Computed values

According to DFT (r2SCAN), the (001) surface of Na2W2O5N (space group P4/mmm) has a surface energy per unit area of 0.94 J/m^2.
At the DFT (r2SCAN) level, the (130) surface of WOBr4 (space group I4) shows a surface energy per unit area of 0.05 J/m^2.
According to DFT (r2SCAN), the (100) facet of silica (SiO2) (space group I-42d) has a surface energy per unit area of 1.33 J/m^2. When SiO2 (amorphous) is measured, the mean surface energy is 0.259 J/m² (296 K, surface in air, HF solution calorimetry).
At the DFT (r2SCAN) level, the Pb4Sn2Sb2O13(101) surface (space group C2221) shows a surface energy per unit area of 1.09 J/m^2.
At the DFT (r2SCAN) level, the BaZn2O3(110) surface (space group Immm) shows a surface energy per unit area of 0.89 J/m^2.
At the DFT (r2SCAN) level, the HgGe2O5(100) surface (space group C2/c) shows a surface energy per unit area of 0.48 J/m^2.
At the r2SCAN+rVV10 level, the K2PrSbS4(100) surface (space group P2/c) shows a surface energy per unit area of 0.34 J/m^2.
At the r2SCAN+rVV10 level, the Zn(C2H3O2)2·2H2O(100) surface (space group C2/c) shows a surface energy per unit area of 0.11 J/m^2.